Simulation summary

Within rev-vdW-DF2//r2SCAN+rVV10, the removal of one surface atom as SiBr3(g) on Si(100)-p(2×2) + 5.1 HBr/nm², adsorbed on the bare buckled-dimer surface (surface unit cell of 1.18 nm²) (remark: not checked against measurements; a rebuilt layer, which a real surface needn't reach; an upper bound) is found to have a ΔE_removal at the most favorable site found, with any ligands drawn from the surface of 3.08 eV.
Within r2SCAN+rVV10, the removal of one surface atom as W(g) on initially bare W(110), after adsorbing 4.7 I per nm² (0.85 nm² cell) (remark: not checked against measurements; an upper bound) is found to have a ΔE_removal at the most favorable site found, with any ligands drawn from the surface of 9.86 eV.
Within r2SCAN+rVV10, the removal of one surface atom as SiH(g) on 3.7 H/nm² adsorbed on the initially bare 4H-SiC (11-20) surface (surface unit cell of 1.07 nm²) (remark: not checked against measurements; an upper bound) is found to have a ΔE_removal at the most favorable site found, with any ligands drawn from the surface of 9.60 eV.
Within rev-vdW-DF2//r2SCAN+rVV10, the removal of one surface atom as H2O(g) on initially bare monoclinic WO3(001), after adsorbing 5.5 HCl per nm² (1.08 nm² cell) (remark: not checked against measurements; an upper bound) is found to have a ΔE_removal at the most favorable site found, with any ligands drawn from the surface of 0.86 eV.